First-principles data

Crystal & Symmetry & Method & Result \\
\hline
Ca3Ge2Ni2 & Pbcm & r2SCAN meta-GGA & Fermi-level DOS projected onto Ca 3d orbitals (per eV per Ca atom) 0.20; Fermi-level DOS projected onto Ni 3d orbitals (per eV per Ni atom) 0.44; Fermi-level DOS projected onto Ge 4s orbitals (per eV per Ge atom) 0.018; Fermi-level DOS projected onto Ge 4p orbitals (per eV per Ge atom) 0.38 \\
Al10Fe2Yb & Cmcm & r2SCAN meta-GGA & Fermi-level DOS projected onto Yb 5d orbitals (per eV per Yb atom) 0.28; Fermi-level DOS projected onto Yb 4f orbitals (per eV per Yb atom) 0.90; Fermi-level DOS projected onto Fe 3d orbitals (per eV per Fe atom) 0.78; Fermi-level DOS projected onto Al 3p orbitals (per eV per Al atom) 0.16 \\